DFT results

In experiments on ZrB2 (P6/mmm), a = 3.17, c = 3.53 Å.
Task: estimate the DFT-r2SCAN result for hexagonal ZrB$_{2}$ (space group P6/mmm, hexagonal).
Answer: a 3.168 Å and lattice constant c 3.551 Å

Task: estimate the scalar-relativistic Hartree-Fock result for a neutral Se atom interacting with a neutral Ba atom in vacuum (lowest-energy state found, separate α and β spatial orbitals) (remark: unlike r2SCAN's).
Answer: 2M_S at R = 0.5 Å 6 and 2M_S at R = 1.6 Å 2

Task: estimate the rev-vdW-DF2 result for the sublimation 1/2 Zn2(C10H12NO)2(Et)2(s) → ZnC12H17NO(g) (C10H12NO has SMILES CC(C)N=c1cccccc1[O-]) (molecular crystal, space group P$\bar{1}$, Z = 1 in the primitive cell) (remark: this method missed its lab check on differences between like compounds; this functional's sublimation energies depend on the pseudopotentials).
Answer: electronic sublimation energy (no vibrational corrections) 117.4 kJ mol⁻¹ and subl. enthalpy (298 K, ΔE$_{static}$ − 2RT approximation) 112.5 kJ mol⁻¹

Q: What does rev-vdW-DF2 with HSE06 band edges give for substitutional Nb in diamond-cubic Ge (space group Fd$\bar{3}$m, cubic) (chemical potentials referenced to the elemental phases) (remark: an unsure finite-size correction; not checked against measurements)?
A: The ΔH$_{f}$ (E$_{F}$ = E$_{VBM}$ + E$_{g}$/2) is 2.31 eV and the ground-state defect charge for E$_{F}$ − E$_{V}$ = E$_{g}$/2 is 0.00 e.

Q: What does PBE0-D3(BJ) give for gaseous ZnCl(iPr-amd) (iPr-amd: N,N'-diisopropylacetamidinato)?
A: The d(Zn-Cl), centre to ligand is 2.109 Å, the d$_{min}$(Zn-N), central atom to ligand is 1.991 Å, the longest zinc-nitrogen distance from centre to ligand is 1.997 Å, the IAO partial charge of the central Zn atom is 1.36 e and the QTAIM atomic charge q(Zn) at the central atom is 1.15 e.

Task: estimate the ωB97M-V//r²SCAN+rVV10 result for the reaction PH2(tBu) → C4H10P* + H* (by P-H scission, with the H going to the surface's N, opening one of the surface's Si-N bonds; PH2(tBu) = (tert-butyl)phosphine) on amorphous Si$_{3}$N$_{4}$ with surface densities of 4.3 NH$_{2}$ and 4.3 NH per nm² (simulation cell cross-section 1.16 nm²) (remark: r2SCAN+rVV10 missed its lab check on barriers; its edge-sharing tetrahedra may be unusually reactive; one patch of a glass that a learned potential made; the slab has a lower form).
Answer: transition-state energy relative to the adsorbed state 1.89 eV and apparent barrier (transition state vs. separated reactants) 1.30 eV

Task: estimate the r²SCAN on HSE06 geometries result for a pair made of substitutional Pt and the O interstitial in c-Si (charge +1, spin 1/2, about Cs symmetry, nucleus: Si with 1 Pt at 2.33 Å and 3 Si at 2.35 to 2.37 Å, 2.33 Å from the atom with the most spin) (remark: probably depends on the cell's size).
Answer: N↑ − N↓ in the atom's Voronoi cell 0.104 electrons

Task: estimate the RPBE//r²SCAN+rVV10 result for a neutral C atom on Ge's site in H-covered Ge(111) (periodic surface cell, 1.25 nm²) (remark: r2SCAN+rVV10 missed its lab check).
Answer: segregation energy from the eighth atomic layer to the top atomic layer (negative if favourable) -1.32 eV, segregation energy from the eighth atomic layer to the second atomic layer (negative if favourable) -0.51 eV, segregation energy from the eighth atomic layer to the third atomic layer (negative if favourable) -0.26 eV and segregation energy from the eighth atomic layer to the fourth atomic layer (negative if favourable) -0.05 eV

Q: What does binary-encounter-Bethe (BEB) theory on Hartree-Fock orbitals with an ωB97M-V threshold give for gaseous BiH (name: bismuth monohydride) (remark: not checked against measurements)?
A: The total ionisation cross section σ$_{ion}$ for 70 eV electrons is 5.88 Å², the total ionisation cross section σ$_{ion}$ for 100 eV electrons is 5.17 Å², the total ionisation cross section σ$_{ion}$ for 200 eV electrons is 3.57 Å², the total ionisation cross section σ$_{ion}$ for 500 eV electrons is 1.89 Å² and the total ionisation cross section σ$_{ion}$ for 1000 eV electrons is 1.10 Å².

Task: estimate the rev-vdW-DF2 result for CH$_{4}$* on Al/Ni-terminated NiAl(110) precovered with 12.8 Al*/nm² (cell cross-section 0.94 nm^2).
Answer: net Bader charge of the adsorbate -0.03 e, adsorption-induced work function change -0.01 eV and upper end of the adsorbate's harmonic vibrational spectrum 3053 1/cm

Q: What does PBE0-D3(BJ)/SMD//B3LYP-D4 give for the aqueous cleavage of the B-N bond of B(NH2)(OH)-NHB(NH2)2 (a cluster model of boron nitride) by acid hydrolysis with H3O⁺ (explicit solvation by 3 further H2O, 1 mol dm⁻³ etchant, by an associative mechanism) (remark: this method missed its lab check)?
A: The Int3 adduct free energy vs. free reactants (25 °C) is -50.1 kJ mol⁻¹, the Gibbs free energy change at 25 °C on going from the separated reactants to transition state 4 (breaking of the B-N bond) is -11.4 kJ mol⁻¹ and the G$_{rel}$ of the product complex (25 °C, reference: infinitely separated reactants) is -39.2 kJ mol⁻¹.

Q: What does rev-vdW-DF2 give for the elementary step cyclo[C(CCH)CCHCHCHCH]* → cyclo[C(C)CCHCHCHCH]* + CH* over Mo(110)?
A: The d$_{TS}$(C–C) of the breaking bond is 2.04 Å, the transition-state imaginary-mode wavenumber with immobile slab atoms, sign dropped is 356 1/cm, the net Bader charge of the adsorbate at the transition state is -2.54 e and the E$_{ZPE}$(TS) − E$_{ZPE}$(IS) is -0.08 eV.

Task: estimate the CCSD(T)//ωB97X-D3(BJ) result for Ge⁻ formation from gaseous Ge(CF$_{3}$) by electron attachment with loss of neutral CF$_{3}$ (remark: not checked against measurements).
Answer: 0 K thermochemical threshold energy 1.28 eV

Q: What does optB88-vdW//rev-vdW-DF2 give for the reaction IrO(Cp)* → IrO* + (Cp)* on Ir(111) (remark: this method puts whole depositions too far uphill)?
A: The energy of reaction with all species adsorbed separately is -0.58 eV.

Q: What does DFT-r2SCAN give for the Σ59 (7-13)[11-2] symmetric tilt grain boundary in CsCl-type RuAl (remark: not checked against measurements; may depend on the cell's size)?
A: The work of separation is 3.61 J/m^2.

Task: estimate the r²SCAN on r²SCAN+rVV10 geometries result for a Cl atom (bonded to Al, and to Si of the surface) of intact adsorbed AlMe2Cl on bare CoSi2(111), ending in a Si-Co-Si trilayer (coverage 0.91 per nm²) (remark: at best metastable, as a reacted form is lower).
Answer: Q$_{Bader}$ of Cl (ground state) -0.79 e, Bader charge of Cl with the core hole (hole charge included) -0.12 e and ΔN$_{Bader}$ of the adsorbate (core-hole state minus ground state, overestimates charge transfer) 0.41

Task: estimate the RPBE//r²SCAN+rVV10 result for the reaction Mg(C5H5)2(g) + H* → MgC5H5* + C5H6(g) (exchange with a surface group; the molecule's C atom bonds to the surface group's H atom, and the rest of the molecule stays on the surface) at a surface N atom on H-covered Al0.25Ga0.75N(000-1) (H on three top atoms in four, 1.04 nm² cell) (remark: not checked against measurements; crowded by its periodic images; one random arrangement of the alloy).
Answer: E$_{a}$ from an intermediate 1.24 eV, apparent activation energy (TS relative to the separated reactants) 1.76 eV and E$_{a}$,rev (from an intermediate) 0.24 eV

Task: estimate the DFT-HSE06 result for an added F atom (bonded to 2 Al at 1.74 to 1.80 Å with an angle of 105°; 1.1 Å into the amorphous Al2O3 from the interface) at an O vacancy with added F (charge -1; 1.1 Å into the amorphous Al2O3 from the interface) in a stack of a-Al$_{2}$O$_{3}$/a-SiO$_{2}$ stack (remark: one small model of the interface; atoms move off their sites).
Answer: fluorine partial atomic charge (IAO scheme, ground state) -0.50 e

Q: What does scalar-relativistic r²SCAN give for a neutral Ca atom interacting with a neutral Te atom in vacuum (lowest-energy electronic solution found, vs. two non-interacting atoms) (remark: not checked against measurements)?
A: The interaction energy ΔE$_{int}$ at 1.2 Å is 83.79 eV, the interaction energy ΔE$_{int}$ at 1.3 Å is 57.06 eV, the interaction energy ΔE$_{int}$ at 1.4 Å is 39.26 eV, the interaction energy ΔE$_{int}$ at 1.5 Å is 26.95 eV, the interaction energy ΔE$_{int}$ at 1.6 Å is 18.44 eV and the interaction energy ΔE$_{int}$ at 1.8 Å is 7.582 eV.

Task: estimate the r²SCAN+rVV10 result for a cluster of 6 Al atoms on the clean Ta termination of θ-TaN(0001) (lowest-lying isomer found, unreacted with the support) (remark: this method missed its lab check; a larger cell may hold a lower, longer shape; the program warned about an electronic state; the slab's magnetism may be an artefact).
Answer: energy to remove one atom from the cluster as an isolated adatom 1.07 eV and E_4 + E_2 − E$_{N}$ (adsorbed clusters, N the total number of atoms) 1.89 eV

Q: What does ωB97M-V//ωB97X-D3(BJ) give for the gas-phase dissociative ionization e⁻ + SiF3(OSiMe3) → SiF2(OSiMe3)⁺ (rearranged) + F + 2 e⁻ (remark: not checked against measurements)?
A: The 0 K thermochemical threshold energy is 12.87 eV.

Q: What does DFT (LDA) give for Co at the Σ27 (115)[1-10] symmetric tilt grain boundary in fcc Cu (substituting for Cu, 3.01 solute atoms per nm²) (remark: may depend on the cell's size; the solute's site lies off the boundary plane)?
A: The magnetic moment of the Co solute is 1.45 μ_B.

Task: estimate the LAK on r²SCAN geometries result for a Ga atom (bonded to 5 O; 3.75 Å from the defect) at an O vacancy (charge +2; the missing O was bonded to 2 In and 1 Ga; nearest metals Ga at 2.1 Å, In at 2.4 Å, In at 2.7 Å, Ga at 3.0 Å and Ga at 3.4 Å) in amorphous In-Ga oxide (In:Ga = 1:2) (remark: such values missed their lab check; a learned potential made the glass).
Answer: ⁷¹Ga C_Q 23.3 MHz

Task: estimate the scalar-relativistic Hartree-Fock result for a neutral La atom interacting with a neutral Tl atom in vacuum (lowest-energy electronic solution found, vs. two non-interacting atoms) (remark: not checked against measurements).
Answer: interaction energy ΔE$_{int}$ at 0.4 Å 9516.9 eV, interaction energy ΔE$_{int}$ at 0.45 Å 6691.2 eV, interaction energy ΔE$_{int}$ at 0.5 Å 4862.4 eV, interaction energy ΔE$_{int}$ at 0.6 Å 2698.4 eV, interaction energy ΔE$_{int}$ at 0.7 Å 1568.0 eV and interaction energy ΔE$_{int}$ at 0.8 Å 960.4 eV

Task: estimate the harmonic transition-state theory on optB88-vdW//rev-vdW-DF2 result for the reaction Ru(chd)(CO)3* → Ru(chd)(CO)2* + CO* on Ru(0001) precovered with 5.0 O per nm² (1.59 nm² cell, chd: 1,3-cyclohexadiene) (remark: the same calculation in rev-vdW-DF2 missed its lab check on clean surfaces' barriers; may be too fast, as any rise to the separated fragments isn't counted).
Answer: log10 k$_{f}$(200 °C) in s⁻¹ 12.0, log10 k$_{f}$(300 °C) in s⁻¹ 12.2, log10 k$_{f}$(400 °C) in s⁻¹ 12.4 and log10 of the reactive sticking coefficient at 300 °C, neglecting site blocking by the layer 0.0

Q: What does RPBE + Boltzmann transport give for RuSb (space group Pnma) (remark: the same calculation in r2SCAN missed its lab check; the mean free path is too short for Boltzmann transport to be reliable)?
A: The phonon-limited electrical resistivity along a at 373 K is 146 uOhm cm, the ρ$_{ph}$ along the b axis at 373 K is 50.2 uOhm cm, the ρ$_{ph}$ along the c axis at 373 K is 103 uOhm cm and the orientationally averaged phonon-limited resistivity at 373 K is 82.2 uOhm cm.

Q: What does HSE06 (partly with r²SCAN force constants) + T-matrix and Boltzmann transport give for a substitutional Fe impurity at the Sn site in tetragonal rutile SnO$_{2}$ (isotropic average, defect density 1e20 cm-3, +1 charge state, 3 unpaired spins, electron-phonon scattering not included) (remark: the same calculation in r2SCAN missed its lab check on dopants that give free carriers; the defect's scattering is probably a little low; leaves out scattering by the defect's spin or reorientation; the change in the bonds probably reaches beyond the atoms calculated)?
A: The reduction in lattice thermal conductivity at 300 K is 20 % and the Δ(1/κ) at 300 K is 5.3 m K/kW.

Task: estimate the harmonic transition-state theory on rev-vdW-DF2 result for the reaction cyclo[CH2CH2CH2CH2CH]* → cyclo[CH2CH2CH2CHCH]* + H* on Al-terminated γ-TiAl(110) (remark: this method missed its lab check on barriers).
Answer: log10 k$_{f}$(200 °C) in s⁻¹ 5.4, log10 k$_{f}$(300 °C) in s⁻¹ 6.7, log10 k$_{f}$(400 °C) in s⁻¹ 7.6 and common logarithm of the rate constant of the back reaction in s⁻¹ per site, at 300 °C and unit coverages 3.8

Q: What does DD-PBE0 on HSE06 geometries give for the B interstitial in 4H-SiC (4H polytype, charge 0, spin 1/2, about Cs symmetry, nucleus: Si with 3 C at 1.86 to 1.89 Å and 1 B at 1.90 Å, 2.57 Å from the atom with the most spin) (remark: this charge is never the stable one; the isotropic part lacks core polarization)?
A: The isotropic part of the ²⁹Si hyperfine tensor is -146 MHz and the anisotropic HF interaction constant b for ²⁹Si (defined by A∥ = a + 2b) is -12.5 MHz.

Task: estimate the r²SCAN on r²SCAN+rVV10 geometries result for a Hf atom (bonded to 4 Cl and H) of intact adsorbed HfCl4 on Si$_{0.5}$Ge$_{0.5}$(100)-(2×1) slab whose dimer atoms each carry one H (coverage 0.82 × 10¹⁴ cm⁻²) (remark: one random arrangement of the alloy; less sure, as electrons probably drifted into a level that the hole pulls down).
Answer: Bader charge of Hf with the core hole (hole charge included) 2.27 e and ΔN$_{Bader}$ of the adsorbate (core-hole state minus ground state, overestimates charge transfer) 0.24

Task: estimate the DFT-r2SCAN result for an O atom (bonded to 2 Ga and 1 Zn; 3.75 Å from the defect) at interstitial H (charge +1; as a hydroxyl; nearest metals Ga at 2.4 Å, Zn at 2.4 Å, Ga at 2.6 Å, Ga at 3.1 Å and Ga at 3.2 Å) in amorphous Ga-Zn oxide (Ga:Zn = 5:1) (remark: not checked against measurements; a learned potential made the glass; without the cell's charged background, about 0.2 eV higher per unit of positive charge; with the core hole its sign may differ).
Answer: O 1s binding energy shift in the initial-state approximation, relative to the O mean in the pristine film 0.09 eV and O 1s binding energy shift in the initial-state approximation, relative to the same atom without the defect 0.24 eV

Task: estimate the DFT-r2SCAN result for a Zn atom (with a share of the trapped electrons; neighbours O at 1.99, 2.08 and 2.16 Å; nearest metal Ga at 2.52 Å; 1.64 Å from the defect) at an O vacancy (charge 0; the missing O was bonded to 1 In, 1 Ga and 1 Zn; nearest metals Ga at 1.4 Å, Zn at 1.6 Å, In at 2.4 Å, Ga at 3.1 Å and In at 3.4 Å) in amorphous In-Ga-Zn oxide (In:Ga:Zn = 1:3:2) (remark: such values missed their lab check; a learned potential made the glass).
Answer: ⁶⁷Zn quadrupolar coupling constant C_Q -19.7 MHz and EFG asymmetry parameter η 0.56